DFT results

According to PET-OMAD-S (machine-learned potential), Hf4CN2 in Cmme, no. 67 (at a pressure of 2.5 GPa) has a V/N of 13.1 Å^3/atom.